Simulation summary

Task: estimate the binary-encounter-Bethe (BEB) theory on Hartree-Fock orbitals with an ωB97M-V threshold result for gaseous NEt2 (name: diethylaminyl radical) (remark: not checked against measurements).
Answer: total electron ionization cross section at 70 eV 12.5 Å², total electron ionization cross section at 100 eV 12.3 Å², total electron ionization cross section at 200 eV 9.84 Å², total electron ionization cross section at 500 eV 5.80 Å² and total electron ionization cross section at 1000 eV 3.52 Å²

Q: What does LAK on r2SCAN geometries give for an O atom (bonded to 2 In, 1 Ga and 1 Zn; 2.62 Å from the defect) at interstitial H (charge +1; as a hydroxyl; nearest metals Ga at 2.4 Å, In at 2.6 Å, In at 2.7 Å, In at 2.8 Å and In at 3.1 Å) in amorphous In-Ga-Zn oxide (In:Ga:Zn = 2:1:3) (remark: such values missed their lab check; a learned potential made the glass)?
A: The C_Q(¹⁷O) is -2.70 MHz.

Task: estimate the ωB97M-V/C-PCM//B3LYP-D4 result for Si–Si bond breaking by HF attack on Si(SiH$_{3}$)F$_{2}$-SiH$_{3}$ in water (cluster model for Si) (no further explicit waters, etchant at 1 mol/L, direct path with no adduct) (remark: this method missed its lab check; the change with temperature is unreliable).
Answer: lg(k/s⁻¹) per bond from Eyring theory at 80 °C and c(etchant) = 1 mol/L -12.6

Q: What does r2SCAN meta-GGA give for C (Fd-3m) (in uniaxial strain normal to (100), lateral lattice held) (remark: past the first instability in r2SCAN)?
A: The true tensile stress σ at ε = 33% is 227.0 GPa, the true tensile stress σ at ε = 36% is 234.2 GPa, the true tensile stress σ at ε = 39% is 235.1 GPa, the true tensile stress σ at ε = 42% is 232.5 GPa and the true tensile stress σ at ε = 45% is 225.3 GPa.

Task: estimate the LAK + defect scattering theory result for phosphorus on the nickel site in orthorhombic Ni$_{2}$Si (Pnma, orthorhombic) (4c Ni position, closest atom Si at 2.32 Å) (remark: not checked against measurements).
Answer: Tr(Δρ$_{0}$)/(3c) (c → 0) 28.8 μΩ cm per at.%

Q: What does r2SCAN meta-GGA give for a pair made of boron at a substitutional site and aluminum at a substitutional site in diamond cubic Si (Fd-3m, cubic) (most stable geometry for each charge state)?
A: The lowest principal elastic dipole moment at charge -1 and E$_{F}$ = E$_{v}$ (positive sign: defect expands the lattice) is -11.1 eV, the elastic dipole P$_{mid}$ (intermediate eigenvalue, positive for outward expansion of the crystal), charge -1, E$_{F}$ = VBM is -5.4 eV and the P$_{max}$(q = -1, E$_{F}$ = E$_{VBM}$), largest eigenvalue of the elastic dipole tensor (positive = expansion) is -5.4 eV.

Q: What does HSE06 (relaxed in HSE06) give for F_O in amorphous In-Ga-Zn-O (In:Ga:Zn = 1:3:2) (O site, first coordination shell in the undefected structure: 3 Ga at 1.85, 1.87, 1.89 Å) (remark: a learned potential made the glass; not checked against measurements; one site in one model)?
A: The reaction energy ΔE for V_O (charge +2) + ½F$_{2}$ → filled site (charge +1) with E$_{F}$ at the conduction band minimum (negative if favourable) is -2.92 eV.

Q: What does transition-state theory on HSE06-D3(BJ)//r2SCAN+rVV10 give for the reaction HfCl4 → HfCl3* + Cl* (dissociative adsorption) on adsorbate-free (10-10) surface of wurtzite-type ZnO (A = 1.34 nm² per surface cell) (remark: r2SCAN+rVV10 missed its lab check on barriers)?
A: The log10 of the surface reaction rate constant in s⁻¹, starting from the adsorbed state, at 100 °C is 7.4, the log10 of the surface reaction rate constant in s⁻¹, starting from the adsorbed state, at 200 °C is 8.6, the log10 of the surface reaction rate constant in s⁻¹, starting from the adsorbed state, at 300 °C is 9.3 and the log10 of the surface reaction rate constant in s⁻¹, starting from the adsorbed state, at 400 °C is 9.9.

Q: What does r2SCAN+rVV10 give for atomic Cl adsorbed on fluorinated anatase TiO2(001), with 4.7 terminal F per nm² (coverage 0.78 per nm²) (remark: distant slab atoms move, so it may depend on the cell's size; the real surface's reconstruction is left out)?
A: The shortest bond length between an Cl atom of the adsorbate and an Ti atom of the surface is 2.36 angstrom.

Task: estimate the r2SCAN-D4//ωB97X-D3(BJ) result for the vapor-phase elimination of atomic H from NbH$_{2}$ to give NbH (remark: not checked against measurements).
Answer: 0 K bond dissociation energy 2.62 eV

Task: estimate the ωB97M-V/SMD//B3LYP-D4 with 12 explicit outer waters plus a DLPNO-CCSD(T) correction found without them result for the ionization of [Te(OH)$_{6}$] in water to its conjugate base [TeO(OH)$_{5}$]⁻ and H⁺ (remark: the same calculation in ωB97M-V/SMD missed its lab check; the method's mean absolute error on like measurements is 1.9 log units).
Answer: acid dissociation exponent at 25 °C 6.1

Task: estimate the PBEsol + Boltzmann transport with a constant mean free path result for Pt2In3 (P-3m1) (r2SCAN structure) (remark: the same calculation in r2SCAN missed its lab check).
Answer: 295 K ordinary Hall coeff. (low field, B along a, − for electrons, + for holes) 4.33 ×10⁻¹⁰ m³/C, low-field ordinary R$_{H}$ (295 K, H ∥ c) 4.65 ×10⁻¹⁰ m³/C and ordinary ⟨R$_{H}$⟩ (295 K, B → 0, orientation average) 4.43 ×10⁻¹⁰ m³/C

Task: estimate the transition-state theory with Eckart tunneling on PBE0-D3(BJ)//ωB97X-D3(BJ) result for the gas-phase protolysis TiCl4 + (CH3)3CNH2 → Ti((CH3)3CNH)Cl3 + HCl (remark: the same calculation in ωB97M-V missed its lab check on rates).
Answer: log10 of the high-pressure-limit rate constant (cm³ molecule⁻¹ s⁻¹) at 100 °C -20.9, log10 of the high-pressure-limit rate constant (cm³ molecule⁻¹ s⁻¹) at 200 °C -19.6, log10 of the high-pressure-limit rate constant (cm³ molecule⁻¹ s⁻¹) at 300 °C -18.7 and log10 of the high-pressure-limit rate constant (cm³ molecule⁻¹ s⁻¹) at 400 °C -18.1

Task: estimate the LAK on r2SCAN geometries result for an O atom (bonded to 1 In and 2 Ga; 3.00 Å from the defect) at an O vacancy (charge 0; the missing O was bonded to 2 Ga and 1 Zn; nearest metals Ga at 1.6 Å, Ga at 1.7 Å, Zn at 2.6 Å, Ga at 3.3 Å and Zn at 3.5 Å) in reduced-density amorphous InGaZnO$_{4}$ (ρ = 5.24 g cm⁻³) (remark: such values missed their lab check; a learned potential made the glass).
Answer: C_Q(¹⁷O) 5.06 MHz

Task: estimate the HSE06 on r2SCAN geometries result for an In atom (bonded to 5 O; 3.24 Å from the defect) at interstitial H (charge -1; as H on metal; nearest metals In at 1.8 Å, Zn at 2.3 Å, Zn at 2.6 Å, Zn at 2.7 Å and In at 3.2 Å) in amorphous oxide of In and Zn in the atomic ratio 1:1 (remark: such values missed their lab check, which had only other elements; a learned potential made the glass; usually not the lowest form at this charge).
Answer: ¹¹⁵In quadrupolar coupling constant C_Q -174 MHz

Task: estimate the r2SCAN meta-GGA result for an O atom (neighbours Ga at 1.89 Å (which has 4 O), Ga at 1.89 Å (3 O), Ga at 1.90 Å (4 O); 3.35 Å from the defect) at an O vacancy holding one H (charge 0; as H on metal; the missing O was bonded to 3 Ga; nearest metals Ga at 1.7 Å, Ga at 1.9 Å, Ga at 2.1 Å, Ga at 3.4 Å and Ga at 3.5 Å) in amorphous oxide of Ga and Zn in the atomic ratio 5:1 (remark: not checked against measurements; a learned potential made the glass; it may ionize in a larger cell; this form is never the stable one in HSE06).
Answer: ¹⁷O isotropic hyperfine coupling constant -63.9 MHz, ¹⁷O HFC tensor principal value of least magnitude -58.7 MHz, intermediate-magnitude ¹⁷O A-tensor principal component -58.8 MHz and largest-magnitude principal value of the ¹⁷O hyperfine tensor -74.2 MHz

Task: estimate the r2SCAN meta-GGA result for an O atom (bonded to 3 Ga at 1.86 to 1.97 Å) in amorphous In-Ga-Zn oxide (In:Ga:Zn = 2:1:1) (defect-free, quenched sample 7) (remark: such values missed their lab check; a learned potential made the glass).
Answer: C_Q(¹⁷O) 5.86 MHz and η$_{Q}$ 0.72

Task: estimate the ωB97M-V//PBE0-D3(BJ) result for the gas-phase reaction V(NtBu)(OiPr)3 → V(NtBu)(OiPr)2 + OiPr (remark: not checked against measurements).
Answer: enthalpy of bond dissociation at 298 K 338.8 kJ mol⁻¹, Gibbs energy change on reaction at 298 K and 1 bar 275 kJ mol⁻¹, Gibbs energy change on reaction at 500 K and 1 bar 230 kJ mol⁻¹ and Gibbs energy change on reaction at 700 K and 1 bar 185 kJ mol⁻¹

Task: estimate the PBEsol ΔSCF on r2SCAN geometries result for a pair made of a native oxygen interstitial and germanium on the aluminum site in alpha-Al$_{2}$O$_{3}$ (R-3c, rhombohedral) (charge -3, atom: Al with 7 O at 1.83 to 2.35 Å, 1.9 Å from the defect) (remark: such values missed their lab check, which had only other elements).
Answer: ΔBE(Al 2p) vs. defect-free bulk -0.88 eV

Q: What does rev-vdW-DF2//r2SCAN+rVV10 give for the removal of one surface atom as Mo(g) on N-covered Mo(110) at a coverage of 14.3 N atoms/nm², starting from the clean surface (surface area of 0.84 nm² per cell) (remark: not checked against measurements; a rebuilt layer, which a real surface needn't reach; an upper bound)?
A: The E$_{rem}$, lowest value among the sites found, any ligands sourced from the surface is 7.39 eV.

Q: What does r2SCAN on r2SCAN+rVV10 geometries give for one H2 molecule in SiO$_{2}$ glass (closest guest–host pair H···O at 2.11 Å, in one cell's bottleneck, bounded by a ring of 7 Si plus 7 O and centred 2.27 Å from the nearest atom of the glass without the guest) (remark: not checked against measurements; a learned potential made the glass)?
A: The permeation barrier (highest point on the lowest-barrier path through the glass, relative to the free gas) is 0.41 eV and the diffusion energy barrier ΔE$_{diff}$ (top of the easiest pathway through the glass, with the lowest-energy site as zero) is 0.46 eV.

Task: estimate the optB88-vdW//rev-vdW-DF2 result for the reaction Ru(C2H5)Cp(CO)2* → Ru(C2H4)Cp(CO)2* + H* on Ru(0001) precovered with 1.3 (Cp) per nm² (in-plane cell area 1.59 nm²) (remark: the same calculation in rev-vdW-DF2 missed its lab check on clean surfaces' barriers).
Answer: E$_{a}$ from the adsorbed reactant 0.88 eV, transition-state level on the energy profile, with the gas-phase reactant as zero -1.82 eV and transition-state energy relative to that on the clean surface, both referenced to the gas phase 0.06 eV

Task: estimate the HSE06 on r2SCAN geometries result for an O atom (bonded to 2 Ga and 1 Zn; 2.36 Å from the defect) at an O vacancy holding one H (charge -1; as H on metal; the missing O was bonded to 3 Ga; nearest metals Ga at 1.5 Å, Ga at 1.6 Å, Ga at 2.1 Å, Ga at 2.7 Å and Ga at 3.4 Å) in amorphous indium gallium zinc oxide with an atomic ratio of In:Ga:Zn = 1:4:1 (remark: such values missed their lab check; a learned potential made the glass; metals trap two of the electrons, and in HSE06 such forms are almost never as stable as charge +1).
Answer: C_Q(¹⁷O) 5.13 MHz

Task: estimate the HSE06 on r2SCAN geometries result for an In atom (neighbours O at 2.01, 2.07 and 2.17 Å; nearest metal Zn at 3.36 Å; 1.79 Å from the defect) with the most spin in its sphere at an O vacancy (charge +1; the missing O was bonded to 3 In; nearest metals In at 1.8 Å, In at 2.0 Å, In at 2.2 Å, In at 3.6 Å and In at 3.6 Å) in amorphous oxide of In and Zn in the atomic ratio 5:1 (remark: not checked against measurements; a learned potential made the glass; this method's Ga and In couplings were 30 to 70% too small in two measured radicals; the isotropic part lacks core polarization; this form is never the stable one in HSE06).
Answer: isotropic part of the ¹¹⁵In hyperfine tensor 2742 MHz, weakest principal hyperfine coupling to the indium-115 nucleus 2648 MHz, ¹¹⁵In hyperfine coupling tensor principal component (intermediate in magnitude) 2650 MHz and principal value of A(¹¹⁵In) with the largest magnitude 2927 MHz